Crystal  Space group  System  Method  Remark  Result
bare β-Si$_{3}$N$_{4}$ (0001) surface  -  F atom (in F3W; bonded to W, and to Si of the surface) of the adsorbed product of the step WF5* → WF4* + F* (earlier: WF6 dissociates at its bond to F), coverage 0.67 per nm²  r²SCAN+rVV10  the surface is metastable, as it has a lower form; the product may have lower forms  length of the F–W bond 2.47 Å; interatomic distance of the F-Si bond (adsorbate to substrate) 1.60 Å; height along the surface normal, measured from the adsorbate-free slab's topmost heavy atom 1.0 Å
4-cation-layer rutile (P42/mnm) TiO$_{2}$(110) slab in vacuum  -  2×1 cell, with 1 × (3 O replaced by 2 N) on each face per 38 Å² cell  r²SCAN+rVV10  not checked against measurements  cation-plane spacing d(1–2), numbered from the outermost plane, mean of top and bottom 3.170 Å; cation-plane spacing d(2–3), numbered from the outermost plane, mean of top and bottom 3.276 Å
amorphous multicomponent oxide with In, Ga and Zn cations in a mole ratio of 5:1:6  -  Ga atom (bonded to 4 O; 2.55 Å from the defect) at interstitial H (charge +1; as a hydroxyl; nearest metals Zn at 2.4 Å, Ga at 2.5 Å, In at 2.7 Å, In at 2.7 Å and In at 3.0 Å)  LAK on r²SCAN geometries  such values missed their lab check; a learned potential made the glass; includes a lasting rearrangement of the glass  quadrupole interaction constant C_Q of the ⁷¹Ga nucleus 14.6 MHz
second transition structure along the aqueous pathway for H$_{3}$O⁺-assisted In–O scission by HF in In$_{2}$O$_{3}$ modeled as an In(OH)$_{2}$(H$_{2}$O)-OIn(OH)$_{2}$(H$_{2}$O) cluster  -  3 further explicit waters, etchant at 1 mol/L, its parts already together, a path on which the metal first binds the new group; at this point: 2 H transfers  ωB97M-V/SMD//B3LYP-D4  -  WBI(In–O_leaving) 0.25; IAO charge on the central In atom 1.64 e; IAO-derived partial atomic charge on the O being displaced -0.76 e
[Bi(H$_{2}$PO$_{4}$)$_{2}$(H$_{2}$O)$_{4}$]⁺(aq)  -  pentagonal pyramidal, singlet, ligand bound by 2 phosphoryl O, protonated at phosphoryl O ×4; ligand, in any protonation state: phosphate  B3LYP-D4/C-PCM with 12 explicit outer waters  -  mean bismuth–phosphoryl oxygen bond length 2.285 Å; ⟨r(Bi–OH2)⟩ 2.496 Å; no. of H-bonds donated to outer H₂O 8; number of solute–outer water hydrogen bonds with the solute as acceptor 5
amorphous multicomponent oxide with In, Ga and Zn cations in a mole ratio of 3:2:1  -  O atom (bonded to 2 In and 2 Ga; 2.65 Å from the defect) at an O vacancy holding one H (charge +1; as H on metal; the missing O was bonded to 1 In, 1 Ga and 2 Zn; nearest metals In at 2.0 Å, Zn at 2.1 Å, Zn at 2.3 Å, Ga at 2.5 Å and In at 3.6 Å)  HSE06 on r²SCAN geometries  such values missed their lab check; a learned potential made the glass; includes a lasting rearrangement of the glass  electric quadrupole coupling constant C_Q of the O-17 nucleus 4.94 MHz
zirconium disilicide  Cmcm  He interstitial (He$_{i}$), under 1 bar of He, if no compound forms  PBEsol on rescaled r²SCAN geometries  not checked against measurements  log10 of the helium solubility (atoms per host atom) at 100 °C -48.1; log10 of the helium solubility (atoms per host atom) at 400 °C -29.8; log10 of the helium solubility (atoms per host atom) at 800 °C -21.3
C-type scandium(III) oxide  -  Mn hopping between interstitial positions, path: the lowest for long-range travel, charge +3  r2SCAN meta-GGA  a rival form or path lies close; the supercell may bias an open shell's anisotropy; not checked against measurements  biaxial strain sensitivity of the activation energy for migration, (001) plane, tension positive, signed minimum over orientations -235 meV/%; maximum ∂E$_{m}$/∂ε$_{biax}$ over orientations, (001) plane, tensile strain positive 39 meV/%; lowest (signed) strain coefficient of the migration energy among orientations, under uniaxial tension along [110] -170 meV/%; largest (most positive) strain coefficient of the migration energy among orientations, under uniaxial tension along [110] 50 meV/%
GaAs  F-43m  Cd on Ga's site at the Ga core of the 30° Shockley partial, Burgers vector 1/6⟨112⟩, line along ⟨110⟩, glide plane (111), core structure: glide set, with its core atoms paired along the line, one defect per 16.0 Å of line  r2SCAN meta-GGA  -  shortest interatomic distance from Cd in the bulk crystal (charge state -1) 2.58 Å; Löwdin charge of Cd in the bulk, charge state -1 1.29 e
CH$_{2}$* ⟶ CH* + H* on a 7.6 nm⁻² Si-precovered, Si-terminated IrSi(011) surface (b < a < c)  -  1.57 nm² cell  rev-vdW-DF2  this method missed its lab check on clean surfaces' barriers  barrier height from the adsorbed reactant to the transition state 1.29 eV; E$_{TS}$ − E(separately adsorbed products) 1.74 eV; E$_{TS}$(covered) − E$_{TS}$(clean), both relative to the gas phase -0.76 eV
monoclinic hafnium dioxide  P2$_{1}$/c  Os substituting for Hf (OsHf), charge -3, spin 1/2, about C1 symmetry, nucleus: Hf with 7 O at 2.05 to 2.21 Å, 3.52 Å from the atom with the most spin, mean of 2 alike  PBEsol on HSE06 geometries  this charge is never the stable one  Voronoi atomic spin population ρ 0.005 electrons
amorphous multicomponent oxide with In, Ga and Zn cations in a mole ratio of 1:1:4  -  Zn atom (bonded to 4 O; 3.78 Å from the defect) at an O vacancy holding one H (charge +1; as H on metal; the missing O was bonded to 1 In and 3 Zn; nearest metals Zn at 1.8 Å, Zn at 1.8 Å, Zn at 2.0 Å, In at 2.4 Å and Ga at 3.6 Å)  r2SCAN meta-GGA  such values missed their lab check; a learned potential made the glass  C_Q(⁶⁷Zn) -22.2 MHz; electric field gradient asymmetry parameter 0.75
antipolar orthorhombic (Pbca) ZrO2 with Ga on 6.25% of the cation sites and compensating vacancies on 1.56% of the O sites  -  clamped to the polar phase's (001) plane at 0% biaxial strain, in its own lowest orientation, one quasi-random Zr30Ga2O63 cell  r2SCAN meta-GGA  not checked against measurements  total energy difference with respect to the Pca2_1 ferroelectric film 10.6 meV per formula unit
c-boron nitride  -  vanadium substituting for B, charge +1, spin 1/2, about D2d symmetry, nucleus: V with 4 N at 1.79 Å, part of the defect and with the most spin  HSE06 hybrid DFT  transition-metal guests' couplings missed their lab check; the orbital term is left out, and may be large  vanadium-51 axial hyperfine parameter b (with A∥ = a + 2b) -101 MHz
amorphous GaZnO_x (Ga/Zn = 1/1)  -  O atom (bonded to 4 Zn; 3.07 Å from the defect) at an O vacancy holding one H (charge -1; as H on metal; the missing O was bonded to 2 Ga and 1 Zn; nearest metals Ga at 1.9 Å, Zn at 2.1 Å, Ga at 2.6 Å, Zn at 3.0 Å and Zn at 3.1 Å)  LAK on r²SCAN geometries  such values missed their lab check; a learned potential made the glass; metals trap two of the electrons  electric quadrupole coupling constant C_Q of the O-17 nucleus -2.38 MHz
C$_{4}$H$_{5}$O$_{5}$⁻ = C$_{4}$H$_{4}$O$_{5}$²⁻ + H⁺ in water  -  ligand, in any protonation state: L-malate  ωB97M-V/C-PCM//B3LYP-D4 with no outer waters and a literature proton hydration energy  the same calculation in ωB97M-V/SMD missed its lab check  acid ionization constant (pK_a) at 25 °C 9.7
amorphous In-Zn oxide (In:Zn = 1:2)  -  Zn atom (bonded to 4 O; 3.38 Å from the defect) at an O vacancy holding one H (charge -1; as H on metal; the missing O was bonded to 5 Zn; nearest metals Zn at 1.8 Å, Zn at 1.9 Å, Zn at 2.1 Å, Zn at 2.2 Å and Zn at 2.3 Å)  r2SCAN meta-GGA  not checked against measurements; a learned potential made the glass; it may ionize in a larger cell; metals trap two of the electrons, and in HSE06 such forms are almost never as stable as charge +1; without the cell's charged background, about 0.2 eV higher per unit of positive charge; with the core hole its sign may differ  initial-state zinc 1s core-electron binding energy minus its mean value in the film without defects -0.21 eV; change in the atom's initial-state Zn 1s binding energy on introducing the defect -0.01 eV
gaseous GaC9H21S3 in the saturated vapor over solid Ga2(C3H7S)6 (C3H7S has SMILES CC(C)[S-])  -  molecular crystal, space group P-1, 1 formula unit per primitive cell, hypothetical packing copied from the Al analogue, an ordered model of a disordered crystal  rev-vdW-DF2  this method missed its lab check on differences between like compounds; melting and decomposition are ignored; this method overstates metal-organics' vapor pressures, on average over tenfold; this functional's sublimation energies depend on the pseudopotentials  mole fraction at the temperature giving a vapor pressure of 1 Torr 0.82
near-interface V_As at the cation-terminated In$_{0.5}$Ga$_{0.5}$As(001)/Al$_{2}$O$_{3}$ interface  -  7.9 Å into the In0.5Ga0.5As from interface 1, the upper cation-terminated (001) face of In0.5Ga0.5As against Al2O3, at a site bonded to 2 Ga + 2 In  HSE06 hybrid DFT  one site in one model; one charge is only metastable; this method missed its lab check  ε$_{vert}$(+1→0) − E$_{VBM}$(In$_{0.5}$Ga$_{0.5}$As) 1.17 eV; lattice relaxation energy following the vertical +1 → 0 transition 0.41 eV; ε$_{vert}$(0→+1) − E$_{VBM}$(In$_{0.5}$Ga$_{0.5}$As) 0.32 eV; lattice relaxation energy following the vertical 0 → +1 transition 0.44 eV; offset ΔQ of the potential energy minima in the configuration coordinate diagram, +1/0 6.0 amu^½ Å
substitutional Be on the Ti site in amorphous TiN  -  mean over sites  RPBE on r²SCAN geometries  not checked against measurements; a learned potential made the glass; only 1 site gave a value; sites were chosen for an easy hop of the host's atom  ΔE‡ for the hop into a neighboring Ti vacancy 0.34 eV; Q − Q$_{self}$ for the vacancy hop, with Ti as the self-diffusing atom (barrier difference less binding) -0.51 eV
amorphous InZnO_x (In/Zn = 1/1)  -  O atom (bonded to 4 In; 2.53 Å from the defect) at interstitial H (charge -1; as H on metal; nearest metals In at 1.9 Å, In at 2.0 Å, In at 2.6 Å, In at 3.2 Å and In at 3.5 Å)  r2SCAN meta-GGA  such values missed their lab check; a learned potential made the glass; usually not the lowest form at this charge; the sign means little, as η is near 1  electric quadrupole coupling constant C_Q of the O-17 nucleus 2.11 MHz; electric field gradient asymmetry parameter 0.97
Ti$_{3}$AlC(001)/monoclinic HfO$_{2}$(001)/Ti$_{3}$AlC(001)  -  C atom (bonded to 5 Ti at 2.02 to 2.09 Å and 1 Al at 2.07 Å; bonded to the added Al; 2.1 Å into the electrode from the electrode's outer plane) at Al on Ti's site (in the electrode's outer plane) in a stack  r2SCAN meta-GGA  one small model of the interface; the stack's own moments are left out  topological (Bader) charge of C in the ground state -2.53 e
amorphous InGaZnO4 with 6.9 OH per nm²  -  Cl atom (in Cl3HOTa; bonded to Ta) of the adsorbed product of the step O-TaCl4* + H2O → O-TaCl3(OH)* + HCl (earlier: TaCl5 binds at O-H and loses Cl as HCl), coverage 0.86 per nm²  PBEsol ΔSCF on r²SCAN+rVV10 geometries  not checked against measurements; one small patch, and a learned potential made the glass; the surface is metastable, as it has a lower form; the product may have lower forms  Cl 2p3/2 CLS relative to gas-phase TaCl$_{5}$ (Cl bonded to Ta, averaged over 5 atoms) -2.00 eV
HfO$_{2}$ (polar orthorhombic, No. 29) doped with Sc and W on 12.5% and 6.25% of the cation sites respectively  -  stress-free, one quasi-random Hf26Sc4W2O64 cell  r2SCAN meta-GGA  not checked against measurements  ε$_{∞}$ (mean) 4.84
reaction Ir(EtCp)(cod)* → Ir(cyclo[CCH2CH2CHCHCH2CH2CH])(EtCp)* + H* on Ir(211) precovered with 1.1 (EtCp) per nm²  -  1.82 nm² cell, cod: 1,5-cyclooctadiene  rev-vdW-DF2  this method missed its lab check on clean surfaces' barriers; the layer rearranges into a higher form than its reference, and a lower one may exist; an adsorbate's ring lies on the surface, and has nearly left its metal; the barrier may be far too high, as the path may not begin at the reactant's lowest pose; the search may have missed a lower arrangement of the layer  barrier height from the adsorbed reactant to the transition state 0.82 eV
gas-phase dissociative electron attachment e⁻ + Cu(nacnac)(PF3) → Cu(nacnac) + PF3⁻  -  nacnac: N,N'-dimethyl-2,4-pentanediiminato  B2GP-PLYP-D3(BJ)//ωB97X-D3(BJ)  not checked against measurements  thermodynamic threshold (T = 0 K) 1.78 eV
the reaction SiCl3I* → SiCl3* + I* on Ni/Si-terminated NiSi(010) (axes b < a < c)  -  -  harmonic transition-state theory on optB88-vdW//rev-vdW-DF2  the same calculation in rev-vdW-DF2 missed its lab check on barriers  log10 of the forward rate constant in s⁻¹ at 200 °C 9.3; log10 of the forward rate constant in s⁻¹ at 300 °C 9.9; log10 of the forward rate constant in s⁻¹ at 400 °C 10.3; 300 °C reverse rate constant per site at unit coverages, log10(k/s⁻¹) -2.2; log10 of the reactive sticking coefficient at 300 °C -1.0
θ-aluminium oxide  C2/m  Mg–H complex (Mg$_{Al}$–H$_{i}$), charge +1, spin 1/2, on the Al site with 6 O at a mean 1.93 Å, about C1 symmetry, nucleus: Al with 4 O at 1.73 to 1.83 Å, 1.83 Å from the atom with the most spin  r²SCAN on HSE06 geometries  HSE06, which gave the structure, may spread the hole too far  e²qQ/h of ²⁷Al 8.50 MHz; Voronoi atomic spin population ρ -0.004 electrons
amorphous InZnO_x (In/Zn = 1/5)  -  Zn atom (bonded to 4 O; 2.54 Å from the defect) at an O vacancy with one H 2.2 Å away (charge -1; as H on metal; the missing O was bonded to 4 Zn; the metals nearest to the vacant site are Zn at 1.6 Å, Zn at 1.6 Å, Zn at 1.9 Å, Zn at 2.3 Å and Zn at 3.4 Å)  r2SCAN meta-GGA  not checked against measurements; a learned potential made the glass; it may ionize in a larger cell; metals trap two of the electrons, and in HSE06 such forms are almost never as stable as charge +1; without the cell's charged background, about 0.2 eV higher per unit of positive charge; with the core hole its sign may differ  initial-state zinc 1s core-electron binding energy minus its mean value in the film without defects 0.01 eV; change in the atom's initial-state Zn 1s binding energy on introducing the defect -0.08 eV
gas-phase ligand exchange between Pt(CH$_{2}$CHCH$_{2}$)$_{2}$ and Si$_{2}$H$_{6}$ to form PtH(CH$_{2}$CHCH$_{2}$) and CH$_{2}$CHCH$_{2}$SiH$_{2}$SiH$_{3}$  -  -  PBE0-D3(BJ)//ωB97X-D3(BJ)  not checked against measurements; a lower saddle may exist  enthalpy of the singlet transition state for step 1 of 2 relative to the separated reactants at 298 K 15.2 kJ mol⁻¹
alpha-quartz SiO2  P3221  C on O's site next to Ga on Si's site, in its lowest form at each charge  DD-r²SCAN  the supercell may bias an open shell's anisotropy; not checked against measurements  change in formation energy per unit tensile biaxial strain in the (001) plane for charge state -1 with the Fermi level at the valence band maximum -99 meV/%; dE_f/dε for uniaxial stress ∥ [100] (ε > 0 in tension, q = -1, E$_{F}$ = E$_{VBM}$, min. over orientations) -86 meV/%; formation energy change per unit tensile strain under [100] uniaxial stress, highest value over orientations, q = -1, E$_{F}$ at the valence band maximum -4 meV/%
SiH2I adsorbed on Co/Si-terminated CoSi(100) precovered with 3.4 CO per nm²  -  1.17 nm² cell  r²SCAN+rVV10//rev-vdW-DF2  the same calculation in rev-vdW-DF2 missed its lab check on clean surfaces; the slab's lower magnetic state isn't used  energy of formation from SiH$_{4}$(g), HI(g) and H$_{2}$(g) -3.13 eV; E$_{ads}$ − E$_{ads}$(clean surface), positive if weaker -0.11 eV